Computed values

Task: estimate the r2SCAN result for PdVGe (P4/nmm).
Answer: calculated band gap 0.00 eV

Task: estimate the HSE06@PBE result for Al<sub>2</sub>Ga<sub>3</sub>BN<sub>6</sub> (Cm) (at 4 GPa).
Answer: calculated band gap 4.53 eV

Q: What does r2SCAN give for a sheet of SnPtS2Se2 (+1% uniaxial strain in its plane, at right angles to a shortest lattice vector)?
A: The calculated band gap is 1.11 eV.

Task: estimate the PBEsol result for NiPt<sub>3</sub>GeSi<sub>3</sub> (Pm) (+0.75% shear strain between [001] and [010]).
Answer: calculated band gap 0.00 eV

Task: estimate the HSE06 result for In<sub>6</sub>PAs<sub>4</sub>Sb (R3).
Answer: calculated band gap 0.30 eV

Q: What does HSE06 give for ordered HfSe<sub>0.5</sub>Te<sub>1.5</sub> (P3m1)?
A: The calculated band gap is 0.00 eV.

Task: estimate the HSE06@PBE result for ordered Mg<sub>0.5</sub>Zn<sub>0.5</sub>O (P3m1) (P3m1 order with 25% unlike pairs).
Answer: calculated band gap 3.42 eV
In experiments on Mg0.5Zn0.5O (alloy), the band gap is 4.5 eV (film, metastable solid solution).

Task: estimate the PBE result for Sn<sub>4</sub>CuAu<sub>3</sub> (P2/m).
Answer: calculated band gap 0.00 eV

Q: What does AM05+SOC give for SnGe<sub>3</sub>SSe<sub>3</sub> (Pmm2) (+1.5% uniaxial strain along [001])?
A: The calculated band gap is 0.00 eV.

Q: What does HSE06@PBE give for ZrHf<sub>2</sub>S<sub>6</sub> (P-3m1)?
A: The calculated band gap is 1.70 eV.

Task: estimate the TPSS result for Ni<sub>3</sub>CoSi<sub>4</sub> (Pm) (at 12 GPa).
Answer: calculated band gap 0.00 eV

Q: What does PBE0 give for HgMgSeTe (R3m)?
A: The calculated band gap is 1.53 eV.

Task: estimate the GW (G₀W₀@PBEsol) result for BVO4 (I-4) (at 4 GPa).
Answer: calculated band gap 5.15 eV

Q: What does RPBE give for vacancy-ordered double perovskite caesium hexachloroplumbate(IV) (+2.25% uniaxial strain along [111], other dimensions held)?
A: The calculated band gap is 1.10 eV.

Q: What does LDA give for γ′-Co<sub>3</sub>Ta?
A: The calculated band gap is 0.00 eV.

Task: estimate the GW (G₀W₀@PBE) result for strontium monoselenide (Fm-3m) (+2.4% shear strain between [001] and [110]).
Answer: calculated band gap 3.32 eV
When unstrained SrSe (NaCl structure, Fm-3m) is measured, the band gap is 3.81 eV (2 K, indirect, X-Gamma).

Task: estimate the GW (G₀W₀@PBE) result for InRbS<sub>2</sub> (I-42d) (at 4.5 GPa).
Answer: calculated band gap 3.11 eV

Q: What does GW (G₀W₀@PBEsol) give for TiSnPb<sub>2</sub>O<sub>6</sub> (R3m)?
A: The calculated band gap is 3.62 eV.

Q: What does HSE06 give for Sn<sub>4</sub>ZrS<sub>8</sub>Se<sub>2</sub> (P3m1)?
A: The calculated band gap is 1.29 eV.

Q: What does HSE06@PBE give for BaPI (Cc) (+2.4% biaxial strain in the (100) plane)?
A: The calculated band gap is 0.93 eV.

Q: What does HSEsol give for InGaBN<sub>3</sub> (P3m1)?
A: The calculated band gap is 1.83 eV.

Q: What does GW (G₀W₀@PBE) give for SnBaO<sub>2</sub> (P4mm) (-2.25% biaxial strain in the (001) plane)?
A: The calculated band gap is 1.77 eV.

Q: What does HSE06 give for rock-salt silver monobromide (Fm-3m) (+1% biaxial strain in the (111) plane, other dimensions held)?
A: The calculated band gap is 2.02 eV.
Experimentally, unstrained AgBr (Fm-3m) has a band gap of 2.8 eV (probably optical gap).

Q: What does PBE give for MnZnSeS (P3m1) (+1.6% biaxial strain in the (0001) plane)?
A: The calculated band gap is 0.18 eV.

Task: estimate the PBE+D3(BJ) result for InGaAl2Se6 (P-3m1) (+1.5% biaxial strain in the (10-10) plane).
Answer: calculated band gap 0.00 eV

Task: estimate the LDA result for CsRb3F2Br2 (I4/mmm).
Answer: calculated band gap 4.35 eV

Task: estimate the LAK result for ordered W<sub>0.75</sub>Mo<sub>0.25</sub>Te<sub>2</sub> (P-6m2).
Answer: calculated band gap 0.86 eV

Q: What does r2SCAN give for W<sub>7</sub>Al (P2/m)?
A: The calculated band gap is 0.00 eV.

Q: What does HSE06 give for Hg<sub>3</sub>Sc<sub>2</sub>Sb<sub>4</sub> (P-43m) (at 1 GPa)?
A: The calculated band gap is 0.94 eV.

Q: What does r2SCAN+rVV10 give for ScBN2 (R32) (at 12 GPa)?
A: The calculated band gap is 0.29 eV.

Task: estimate the GLLB-SC result for ordered W<sub>0.75</sub>Mo<sub>0.25</sub>Se<sub>2</sub> (Pmm2) (+3% biaxial strain in the (010) plane).
Answer: calculated band gap 1.04 eV

Q: What does HSEsol give for HfSn3O8 (Pmmm)?
A: The calculated band gap is 2.93 eV.